the reaction (EtCp)* → cyclo[C(CH2CH3)CCHCHCH]* + H* on Ru(10-15) by harmonic transition-state theory on RPBE//rev-vdW-DF2 → 200 °C forward rate constant, log10(k/s⁻¹) 4.9, 300 °C forward rate constant, log10(k/s⁻¹) 6.3, 400 °C forward rate constant, log10(k/s⁻¹) 7.4, lg(k_rev/s⁻¹) at 300 °C, site-normalised, unit coverages 7.4
Si–N bond cleavage by HF together with H3O⁺ in the silicon nitride cluster model Si(NHSiH3)F2-NHSiH3 in aqueous solution, 3 further explicit waters, etchant at 1 mol/L, its parts already together, associative path by ωB97M-V/SMD//B3LYP-D4 (remark: this method missed its lab check) → ΔG(TS5) vs. separated reactants (H transfer, 25 °C) -64.9 kJ/mol, free-energy difference at 25 °C (fifth intermediate, an adduct, minus separated reactants) -69.9 kJ/mol, free-energy change at 25 °C on going from the separated reactants to the sixth transition state (cleavage of the Si-N bond) -21.9 kJ/mol, free energy of the product complex with respect to the isolated reactants at 25 °C -80.0 kJ/mol
CH2 adsorbed on the clean W(110) surface, coverage 0.88 per nm², intact by r2SCAN+rVV10 (remark: this method missed its lab check) → electronic adsorption energy ΔE_ads, exothermic negative -5.02 eV
the Si vacancy on Hf/Si-terminated FeB-type HfSi(001), ideal cut, lowest-energy termination by RPBE + transition-state theory with r2SCAN vibrations (remark: the same calculation in r2SCAN missed its lab check on pure metals' adatoms; this ideal face wouldn't be stable in equilibrium) → log10[D_d (cm²/s)] along [010] at T = 300 °C -19.4, log10 of the mass-transfer surface diffusivity δ_s·D_s in cm^3/s along [010] at 100 °C, stoichiometric composition -57.1, log10 of the mass-transfer surface diffusivity δ_s·D_s in cm^3/s along [010] at 300 °C, stoichiometric composition -40.2, log10 of the mass-transfer surface diffusivity δ_s·D_s in cm^3/s along [010] at 400 °C, stoichiometric composition -35.5
corundum (Al2O3), Ni substituting for Al, in its lowest form at each charge by DD-r2SCAN (remark: not checked against measurements) → transition level ε(0/-) measured from the VBM 2.74 eV, pressure coefficient of the (0/-1) transition level relative to the valence band maximum 22 meV/GPa, shift per unit pressure of the (0/-1) trap depth measured from the conduction band edge, E_C − E_T 28 meV/GPa
In2O3(111) (bixbyite, hydroxylated, bridging OH: 3.4 nm⁻²), C atom (in C9H24HfN3; bonded to 2 H, N and C; one of 3 alike) of the adsorbed product of the step O-H* + Hf(NEtMe)4 → O-Hf(NEtMe)3* + HNEtMe, coverage 0.56 per nm² by r2SCAN on r2SCAN+rVV10 geometries (remark: the product may have lower forms) → Bader charge on C in the ground state 0.34 e, Bader charge on core-ionised C, counting the hole's positive charge -0.75 e, change in adsorbate Bader electron population from the ground state to the core-hole state (overestimates electron transfer) 0.18, initial-state C 1s CLS range over like atoms (max − min) 0.40 eV
a-InGaZnO4 cooled at a rate of 3 × 10¹² K/s, O atom (bonded to 1 In, 1 Ga and 2 Zn; 3.02 Å from the defect) at an O vacancy holding one H (charge -1; as H on metal; the missing O was bonded to 1 In and 2 Ga; nearest metals Ga at 1.6 Å, In at 1.6 Å, Ga at 2.2 Å, In at 3.1 Å and Ga at 3.6 Å) by HSE06 on r2SCAN geometries (remark: such values missed their lab check; a learned potential made the glass; metals trap two of the electrons, and in HSE06 such forms are almost never as stable as charge +1) → ¹⁷O quadrupolar coupling constant C_Q 3.59 MHz
pristine molybdenum (110) substrate, surface Mo atom (bonded to H and 10 Mo, and to 2 C and Ru of the adsorbate; 0.1 Å above the adsorbate-free surface's top heavy atom) beside intact adsorbed (benzene)(1,3-cyclohexadiene)ruthenium, coverage 0.89 per nm² by PBEsol ΔSCF on r2SCAN+rVV10 geometries (remark: its lab check passed, but had no case like this; partly dissociated, with a bond stretched by over 18%) → Mo 3d5/2 binding energy (referenced to the Fermi level, calibrated to one measured line) 228.04 eV, ΔE_B(Mo 3d5/2) relative to the substrate line 0.15 eV
(Ca, Ta)-codoped t-ZrO2 (P42/nmc) with dopants on 3.12% and 6.25% of cation sites, respectively, stress-free, one quasi-random Zr29Ta2CaO64 cell by r2SCAN+rVV10 (remark: this method missed its lab check) → energy difference from the polar Pca2_1 phase, E − E(Pca2_1) 23.9 meV per formula unit
the gas-phase addition VOCl3 + SiH4 → V(SiH3)(OH)Cl3 by transition-state theory with Eckart tunneling on CCSD(T)//ωB97X-D3(BJ) (remark: not checked against measurements; a large T1 diagnostic; may be far slower at low pressure; its basis overbinds saddles with such heavy atoms, so the barrier is probably too low) → log₁₀ of the rate coefficient in cm³ molecule⁻¹ s⁻¹ at 100 °C in the high-pressure limit -36.4, log₁₀ of the rate coefficient in cm³ molecule⁻¹ s⁻¹ at 200 °C in the high-pressure limit -31.7, log₁₀ of the rate coefficient in cm³ molecule⁻¹ s⁻¹ at 300 °C in the high-pressure limit -28.5, log₁₀ of the rate coefficient in cm³ molecule⁻¹ s⁻¹ at 400 °C in the high-pressure limit -26.2
pre-reactive complex for the protonolysis reaction NbBr5 + N2H4 → Nb(NH2NH)Br4 + HBr in the gas phase, singlet by PBE0-D3(BJ)//ωB97X-D3(BJ) (remark: not checked against measurements) → H_rel (298 K, separated reactants as zero) -114.1 kJ/mol
6-atom Au cluster on bare Ti-terminated TiN(111), lowest form found, unreacted with the surface by RPBE (remark: the same calculation in r2SCAN+rVV10 missed its lab check; a larger cell may hold a lower, longer shape; the program warned about an electronic state; the slab's magnetism may be an artefact) → binding energy per atom relative to isolated adatoms (positive = bound) -0.06 eV, adatom detachment energy (one atom, final state an isolated adatom) -0.09 eV
HfH adsorbed on HfN(100) exposing both Hf and N atoms by rev-vdW-DF2 → q_Bader(ads) -0.06 e, change in work function due to adsorption of one adsorbate per 1.03 nm² 0.11 eV, highest unscaled harmonic adsorbate frequency ω_max 1321 cm^-1
the reaction RhCl(PF3)2* + Al* → Rh(PF3)2* + AlCl* on Al/Rh-terminated RhAl(110) by RPBE//rev-vdW-DF2 → transition-state energy relative to the separately adsorbed reactants 0.24 eV
alpha-As2Te3, interstitial Mo atom by r2SCAN+rVV10 (remark: this charge state isn't settled) → shortest Mo–As bond length, q = +4 2.59 Å, shortest Mo–As bond length, q = +1 2.55 Å, shortest Mo–As bond length, q = 0 2.56 Å
otherwise H-covered Si(001)-2×1 with rebonded SB steps, reaction SiHCl3(g) → SiHCl2* + Cl* (dissociative adsorption) at two neighbouring rebonded atoms at a step's foot (bare Si and bare Si), 4.73 nm² cell by transition-state theory on r2SCAN+rVV10 (remark: this method missed its lab check on barriers; a barrierless path may exist; a lower path may exist) → lg(k/s⁻¹), adsorbed state → TS, at 800 °C 10.8, lg(k/s⁻¹), adsorbed state → TS, at 1000 °C 11.1
Al7Ca3Cu2 [R-3m], r2SCAN structure by PBEsol + Boltzmann transport with a constant relaxation time (remark: the same calculation in r2SCAN missed its lab check on Hall coefficients for a constant mean free path) → low-field Hall coefficient R_0 for H ∥ a at T = 295 K 0.444 ×10⁻¹⁰ m³/C, R_H (ordinary, B → 0, B ∥ c, T = 295 K, negative if electron-like) 1.85 ×10⁻¹⁰ m³/C, orientation-averaged normal Hall coefficient at 295 K (low field, negative for n-type conduction) 0.912 ×10⁻¹⁰ m³/C
ordered Hf0.5Zr0.5O2 [Pc], complex formed by Al substituting for Hf and the O vacancy, polar orthorhombic phase, Hf and Zr in alternate (001) planes, charge +1, on the O site with 2 Hf at 2.04 to 2.13 Å and 1 Zr at 2.17 Å, atom: Zr with 6 O at 2.01 to 2.18 Å, 2.4 Å from the defect by HSE06 ΔSCF on r2SCAN geometries (remark: such values missed their lab check, which had only other elements) → binding-energy shift of the Zr 3d photoemission peak from its position in the defect-free material 0.22 eV
the Σ9 (221)[1-10] symmetric tilt grain boundary in rock-salt TaC by r²SCAN (remark: not checked against measurements) → interfacial work of separation 4.95 J/m²
interstitial H in amorphous In-Zn oxide (In:Zn = 2:1), Fermi level at the conduction band minimum, against ½H2 by DD-PBE0 (remark: a learned potential made the glass; not checked against measurements; some of its traps are shallow in r2SCAN, and may ionise in a larger cell) → standard deviation of the formation energy over sites, charge state -1 0.57 eV, standard deviation of the formation energy over sites in charge state -1 (only hydride configurations counted for charge -1) 0.39 eV
(100)-oriented TiO2/GeO2 superlattice in the rutile structure, 2 and 2 cation planes in turn, stress-free, space group Pmn21, the ideal rutile cell's axes, single domain at 0 K and fixed strain by LDA (remark: the same calculation in r2SCAN+rVV10 missed its lab check; undoped rutile TiO2 comes out much too soft) → isotropic average of the static dielectric tensor 50.3, static k value (out of plane) 25.3, ε_a(0) 25.3, static dielectric tensor component ε_bb 30.7, total (ionic + electronic) dielectric constant in the c direction 94.9
t-HfO2:Nd (P42/nmc) with 12.5% Nd on the cation sublattice and 3.12% charge-compensating V_O on the O sublattice, stress-free, one quasi-random Hf28Nd4O62 cell by r2SCAN+rVV10 (remark: the tetragonal cell is distorted, and is tetragonal only on average) → ECN of Nd 7.6, average length of bonds to Nd 2.397 Å, ECN of Hf 6.7, average length of bonds to Hf 2.141 Å, ECN of O 3.4, average length of bonds to O 2.158 Å
the gas-phase dissociative electron attachment e⁻ + Zr(CH2SiMe3)Cl3 → Zr(CH2SiMe3)Cl2 + Cl⁻ by B2GP-PLYP-D3(BJ)//ωB97X-D3(BJ) (remark: not checked against measurements) → thermodynamic energy threshold E_thr at 0 K 1.67 eV
monoclinic HfO2 [P21/c], P on Hf's site, net spin 0 μB at charge +1 and 1 μB at charge 0, in a metastable form at charge 0 by HISS (remark: one charge is never the lowest (negative U); such values missed their lab check) → vertical photoionization energy for electron emission from charge state 0 2.12 eV